| Crystal | Space group | Theory | Result |
|---|---|---|---|
| KCuCl2 | R-3m | r²SCAN+rVV10 | cell volume per atom 33.8 Å³ per atom |
| rhombohedral CaCd3Cl8 | R-3m, #166 | DFT-HSE06 | calculated min. direct gap 5.00 eV; calculated band gap in the presence of spin-orbit coupling 4.98 eV |